Computed values

Compound; Symmetry; Case; Method; Remark; Result
Al2BAs3; Imm2, #44; -; HSE06; -; "computed widest gap near the Fermi level 1.630 eV; computed gap between filled and empty levels 1.630 eV"
Mg2La3In4; C2/m, #12; (010) surface plane, film thickness 9.9 Å; PBEsol; -; work function 3.61 eV
NbAu2Zn3; P4/mmm, #123; (101) surface plane, film thickness 8.3 Å; WC; -; work function 4.63 eV
Ag2CdSnTe4; I-42m; Sb substituting for Te, 1 in 16; r2SCAN; -; substitution energy 0.97 eV
Ba2AuAg3Sn4; C222, #21; -; r2SCAN+D3(BJ)-ATM; -; density of states within about 0.4 eV of the Fermi level 0.446 states/eV per atom
In2AlN2As; Imm2, #44; -; HSE06; -; density of states within about 0.4 eV of the Fermi level 0.029 states/eV per atom
YRuO3; Pnma; (100) surface, 8.7 Å film; HSE06; -; electron affinity 3.58 eV
PdSnSe4; -; substitutional Pt on the Pd site (Pt_Pd) in a sheet, 1-in-6 replacement; PBEsol; -; "lattice constant a 3.751 Å; lattice constant b 6.453 Å; height between the outermost atoms 3.035 Å; mean distance from the doped site to its 6 nearest neighbours 2.505 Å; change in area per atom 0.154 %"
RbScTe2; R-3m, #166; (11-20) surface plane, film thickness 6.4 Å; r2SCAN; -; computed band gap 1.06 eV
InB4Sb5; Cm, #8; -; r2SCAN; -; density of states within about 0.4 eV of the Fermi level 0.090 states/eV per atom
Sr5SSe4; I4/mmm; (100) surface, 8.7 Å film; rMS-RPBEl; -; electron affinity 1.60 eV
BaMgIn3; -; (100) film, about 7 Å thick, with Ga for the outermost In; optPBE-vdW; -; density of states within about 0.2 eV of the Fermi level 0.670 states/eV per atom
Ni6Sb; P4/mmm, #123; neutral Ni on the Sb site (Ni_Sb), Sb-rich environment, 28 atoms per supercell; r2SCAN; -; defect formation energy 1.57 eV
Pt2SSe2Te; P21; sheet, 4 layers; rVV10; doubtful; ionization energy 5.77 eV
InSb-IV; Cmcm, #63; substitutional Mg on the In site (Mg_In) (site 1 of 2), 1-in-12 replacement; r2SCAN; doubtful; density of states within about 0.4 eV of the Fermi level 0.297 states/eV per atom
wurtzite AlN; -; substitutional Ni on the Al site (Ni_Al), 1-in-36 replacement; r2SCAN+rVV10; -; "net spin moment of the cell 3 μB; largest spin moment on one atom 1.774 μB"